{"compound": "Sc3ZrN4 (scandium zirconium nitride)", "space_group": "P2/c, monoclinic", "method": "r2SCAN", "volumetric mass density [g/cm3]": 5.08, "atomization energy per atom [eV/atom]": 6.78, "DOS(EF) [per eV per atom]": 0.16}
{"compound": "La-Th compound La2Th3", "space_group": "I4/mmm, tetragonal", "method": "r²SCAN+rVV10", "volumetric mass density [g/cm3]": 9.83, "energy above the lowest-energy combination of other phases [meV per atom]": 8, "atomization energy per atom [eV/atom]": 5.50, "DOS(EF) [per eV per atom]": 1.24}
{"compound": "ZrWO4", "space_group": "C2/m", "method": "r2SCAN", "volumetric mass density [g/cm3]": 7.86, "energy above the lowest-energy combination of other phases [meV per atom]": 165, "atomization energy per atom [eV/atom]": 6.93, "DOS(EF) [per eV per atom]": 0.06}
{"compound": "Al2SiN3", "space_group": "Pnnm, orthorhombic", "method": "r2SCAN", "volumetric mass density [g/cm3]": 3.08, "atomization energy per atom [eV/atom]": 5.67}
{"compound": "B2O3", "space_group": "C2, monoclinic", "method": "r²SCAN+rVV10", "volumetric mass density [g/cm3]": 1.44, "energy above the lowest-energy combination of other phases [meV per atom]": 87, "atomization energy per atom [eV/atom]": 6.73, "lab value": "B2O3 (amorphous): density 1.84 g/cm³ (commercial glass, from specific gravity); B2O3 (hexagonal, P3121): cohesive energy 6.4718 eV per atom (0 K)"}
{"compound": "Ti-Nb-Fe compound Ti3Nb2Fe7", "space_group": "P-3m1, trigonal", "method": "r2SCAN", "volumetric mass density [g/cm3]": 7.20, "energy above the lowest-energy combination of other phases [meV per atom]": 95, "atomization energy per atom [eV/atom]": 5.04, "DOS(EF) [per eV per atom]": 0.83}
{"compound": "Ag3B2 (silver boride)", "space_group": "P-1, triclinic", "method": "r2SCAN", "volumetric mass density [g/cm3]": 8.59, "energy above the lowest-energy combination of other phases [meV per atom]": 96, "atomization energy per atom [eV/atom]": 4.10, "DOS(EF) [per eV per atom]": 0.19}
{"compound": "Mn8AsSe7", "space_group": "P-6m2, hexagonal", "method": "PBEsol", "volumetric mass density [g/cm3]": 6.56, "energy above the lowest-energy combination of other phases [meV per atom]": 84, "DOS(EF) [per eV per atom]": 0.30}
{"compound": "K3Na(SeS)(CO3)", "space_group": "P1, triclinic", "method": "r2SCAN", "volumetric mass density [g/cm3]": 2.49, "energy above the lowest-energy combination of other phases [meV per atom]": 57, "atomization energy per atom [eV/atom]": 4.06}
{"compound": "TbInSiO5", "space_group": "C2/c, monoclinic", "method": "r2SCAN", "volumetric mass density [g/cm3]": 5.96, "energy above the lowest-energy combination of other phases [meV per atom]": 51}
{"compound": "Cu4MgCo5O10", "space_group": "Pm", "method": "r²SCAN+U", "volumetric mass density [g/cm3]": 6.05, "energy above the lowest-energy combination of other phases [meV per atom]": 50}
{"compound": "Mn-Fe-Co compound Mn2FeCo", "space_group": "P4/mmm, tetragonal", "method": "r2SCAN", "volumetric mass density [g/cm3]": 7.58, "energy above the lowest-energy combination of other phases [meV per atom]": 149, "atomization energy per atom [eV/atom]": 3.98, "DOS(EF) [per eV per atom]": 0.23}
{"compound": "Ca3CTe", "space_group": "C2/m, monoclinic", "method": "r2SCAN", "volumetric mass density [g/cm3]": 2.78, "energy above the lowest-energy combination of other phases [meV per atom]": 75, "atomization energy per atom [eV/atom]": 4.01, "DOS(EF) [per eV per atom]": 0.29}
{"compound": "CrTiF8", "space_group": "P21", "method": "r²SCAN+U+rVV10", "volumetric mass density [g/cm3]": 3.50, "energy above the lowest-energy combination of other phases [meV per atom]": 3}
{"compound": "ZrTaN3 (zirconium tantalum nitride)", "space_group": "R3c, rhombohedral", "method": "r2SCAN", "volumetric mass density [g/cm3]": 8.61, "energy above the lowest-energy combination of other phases [meV per atom]": 42, "atomization energy per atom [eV/atom]": 7.08}
{"compound": "Nb-Be-Sn compound Nb6BeSn", "space_group": "Pm-3, cubic", "method": "r2SCAN", "volumetric mass density [g/cm3]": 8.16, "energy above the lowest-energy combination of other phases [meV per atom]": 136, "atomization energy per atom [eV/atom]": 5.73, "DOS(EF) [per eV per atom]": 1.28}
{"compound": "Fr2PtSb2 (francium platinum antimonide)", "space_group": "Cmcm, orthorhombic", "method": "r2SCAN", "volumetric mass density [g/cm3]": 7.01, "energy above the lowest-energy combination of other phases [meV per atom]": -23}
{"compound": "GaHfN2 (gallium hafnium nitride)", "space_group": "R-3m, rhombohedral", "method": "r2SCAN", "volumetric mass density [g/cm3]": 8.29, "energy above the lowest-energy combination of other phases [meV per atom]": 401, "atomization energy per atom [eV/atom]": 5.60, "DOS(EF) [per eV per atom]": 0.19}
{"compound": "LaMo3N5", "space_group": "Pma2", "method": "r2SCAN", "volumetric mass density [g/cm3]": 7.43, "energy above the lowest-energy combination of other phases [meV per atom]": -10, "atomization energy per atom [eV/atom]": 5.88, "DOS(EF) [per eV per atom]": 0.28}
{"compound": "Ge3SiTe5", "space_group": "P21/c, monoclinic", "method": "r2SCAN", "volumetric mass density [g/cm3]": 5.13, "energy above the lowest-energy combination of other phases [meV per atom]": 9, "atomization energy per atom [eV/atom]": 3.14}
{"compound": "La2MoO6", "space_group": "Ccce", "method": "r2SCAN", "volumetric mass density [g/cm3]": 5.78, "energy above the lowest-energy combination of other phases [meV per atom]": -56, "atomization energy per atom [eV/atom]": 6.57}
{"compound": "BiMnInTe4", "space_group": "P3m1", "method": "r²SCAN+rVV10", "volumetric mass density [g/cm3]": 6.32, "atomization energy per atom [eV/atom]": 3.06}
{"compound": "V6RuTl", "space_group": "Pm-3", "method": "r2SCAN", "volumetric mass density [g/cm3]": 8.90, "energy above the lowest-energy combination of other phases [meV per atom]": 208, "atomization energy per atom [eV/atom]": 4.54, "DOS(EF) [per eV per atom]": 0.98}
{"compound": "YB3O6", "space_group": "P1, triclinic", "method": "r²SCAN+rVV10", "volumetric mass density [g/cm3]": 3.28, "energy above the lowest-energy combination of other phases [meV per atom]": 55, "atomization energy per atom [eV/atom]": 7.00}